Calculated properties

With LAK on r²SCAN geometries, we obtain for an H atom (neighbours Zn at 1.63 Å (which has 3 O), Zn at 1.72 Å (3 O); nearest O at 2.50 and 2.62 Å) at interstitial H (charge -1; as H on metal; nearest metals Zn at 1.6 Å, Zn at 1.7 Å, Zn at 2.8 Å, Zn at 2.8 Å and Ga at 2.9 Å) in amorphous In-Ga-Zn oxide (In:Ga:Zn = 1:3:6) (remark: such values missed their lab check, which had only other elements; a learned potential made the glass; usually not the lowest form at this charge; includes a lasting rearrangement of the glass) a quadrupolar coupling C_Q(²H) of 0.057 MHz and an asymmetry ηQ of the quadrupole coupling tensor of 0.58. With r²SCAN+rVV10//rev-vdW-DF2, we obtain for the reaction MoBr4* → MoBr3* + Br* on Si-terminated Mo3Si(110) precovered with 5.9 I per nm² (1.35 nm² cell) (remark: the same calculation in rev-vdW-DF2 missed its lab check on clean surfaces' barriers; an adsorbed state may be short-lived) an activation energy from the adsorbed reactant of 0.62 eV. With G0W0@ωB97X-D3(BJ)//ωB97X-D3(BJ), we obtain for gaseous GaCl2(SMe) (name: dichloro(methanethiolato)gallium) a binding energy of occupied level 1 counted down from the HOMO, degenerate levels counted once of 10.0 eV. With r²SCAN+rVV10, we obtain for the reaction Si-Si + H2S → Si-SH + H-Si of one molecule with one Si-Si bond in hydrogenated amorphous silicon, with 10% H (modelled as H12Si108) (at one 2.39 Å bond picked for a low transition state, with the attacked Si bonded to 4 Si, and the leaving Si to 4 Si at angles of 94°, 120° and 124° to the bond, in the product) (remark: a learned potential made the glass) a Bader charge on the attacked Si atom of 0.76 e, a Bader effective charge of the departing Si atom of 0.31 e, an atoms-in-molecules (AIM) net charge of the molecule's sulfur of -0.61 e and a Bader charge q(H) of the transferred atom of -0.68 e. With r²SCAN, we obtain for interstitial F next to interstitial O in diamond-cubic Ge [Fd-3m] (at the measured lattice, charge +1, Cs symmetry, atom: the defect's O, with 2 Ge as neighbours) a single-atom spring constant k_max along the stiffest direction with all other atoms clamped of 31.2 eV/Å², an on-site force constant along the intermediate principal axis (all other atoms fixed) of 12.6 eV/Å² and a self-force constant along the softest principal axis with the rest of the lattice frozen of 1.60 eV/Å². With r²SCAN, we obtain for Au on the Al site in GaAl₃P₄ [P4̄3m, cubic] (an ordered alloy) (remark: this charge state isn't settled) a d_min(Au–P), q = 0 of 2.41 angstrom and an off-center displacement of Au (charge state 0) of 0.11 angstrom. Calculations on the Ti adatom on Si-terminated C54 TiSi2(011) (top atoms shifted to the lowest form found in the cut's own cell, with a the shortest axis and c the longest) with r²SCAN (remark: not checked against measurements; its lowest form is Si vacancy plus Si adatom plus Ti adatom; a lower path may exist; a lower form of the defect may exist; uses lower magnetic states in which it wasn't relaxed; this form of the face wouldn't be stable in equilibrium) yield a jump attempt frequency across [1̄00] in Vineyard's harmonic transition state theory of 86 THz and a magnitude of the imaginary frequency at the saddle point, across [1̄00] of 4.0 THz. Calculations on an O atom (bonded to 2 In and 1 Zn; 3.61 Å from the defect) at interstitial H (charge +1; as a hydroxyl; nearest metals Zn at 2.4 Å, Zn at 2.4 Å, Zn at 2.5 Å, Zn at 2.8 Å and Zn at 2.8 Å) in amorphous In-Zn oxide (In:Zn = 1:5) with r²SCAN (remark: not checked against measurements; a learned potential made the glass; without the cell's charged background, about 0.2 eV higher per unit of positive charge; with the core hole its sign may differ) yield an O 1s BE shift (initial state only) vs. mean O BE of the defect-free film of -0.41 eV and an initial-state O 1s core-level shift (CLS) from the same atom's binding energy in the pristine structure of -0.13 eV. With RPBE ΔSCF on r²SCAN+rVV10 geometries, we obtain for a surface W atom (bonded to 2 O and 10 W, and to Cl of the adsorbate; 1.1 Å below the adsorbate-free surface's top heavy atom; one of 2 alike) beside the adsorbed product of the step TiCl4 → TiCl3* + Cl* on (110) surface of tungsten with a 2×1 superstructure of oxygen in threefold hollows at half-monolayer coverage (coverage 0.88 per nm²) (remark: its lab check passed, but had no case like this; the product may have lower forms) a binding energy of the W 4f7/2 photoemission line (zero at the Fermi level, calibrated using one measured line) of 31.83 eV and a ΔBE(W 4f7/2) vs. the substrate peak of 0.44 eV. With r²SCAN, we obtain for an O atom (bonded to 1 In and 2 Ga; 3.96 Å from the defect) at an O vacancy (charge +2; the missing O was bonded to 3 Ga; nearest metals Ga at 2.2 Å, Ga at 2.6 Å, Ga at 2.6 Å, Ga at 3.1 Å and Ga at 3.2 Å) in a-In-Ga-O (cation ratio In:Ga = 1:2) (remark: such values missed their lab check; a learned potential made the glass; includes a lasting rearrangement of the glass) a ¹⁷O C_Q of 4.95 MHz and an asymmetry ηQ of the quadrupole coupling tensor of 0.16. With HSE06 ΔSCF on r²SCAN+rVV10 geometries, we obtain for an O atom (bonded to C and Ti, and to Hf of the surface; one of 3 alike) of intact adsorbed Ti(OMe)4 on HfO₂(1̄11) (monoclinic, hydroxylated, 2.3 terminal OH nm⁻² + 2.3 bridging OH nm⁻²) (coverage 0.76 per nm²) (remark: its lab check passed, but had no case like this; a bond of the surface opens) an O 1s core ionization energy (relative to the vacuum level of the surface with no adsorbate, calibrated using one experimental peak) of 537.44 eV and a ΔBE(O 1s) vs. the substrate peak of 2.25 eV. With PBEsol on r²SCAN+rVV10 geometries, we obtain for a free-standing (111) slab of polar orthorhombic (Pca21) ZrO₂ with 6 cation layers (polar axis c, with 1 × (OH⁻ added on the positive face and H⁺ added on the negative face), doped with 1 Sr for Zr and 1 O vacancy per 46 Å² cell, dopants in the outermost cation layer at the polarization's negative face) (remark: not checked against measurements; includes a lasting rearrangement of the host) a solution energy E_sol referenced to NaCl-type SrO and monoclinic ZrO₂ of -1.292 eV per Sr.